DFT results

amorphous InGaZnO4 quenched at 3 K/ps, O atom (neighbours Ga at 1.88 Å (which has 4 O), Ga at 1.89 Å (3 O), Ga at 1.92 Å (4 O); 3.01 Å from the defect) at an O vacancy (charge 0; the missing O was bonded to 1 In and 2 Ga; nearest metals Ga at 1.7 Å, In at 1.9 Å, Ga at 2.4 Å, In at 3.3 Å and Ga at 3.4 Å) / r2SCAN with a full core hole (remark: such values missed their lab check; a learned potential made the glass) / shift of the onset of the O K-edge absorption (relative to the same atom without the defect): -0.36 eV / shift of the centroid of the O K-edge absorption (relative to the same atom without the defect): 0.39 eV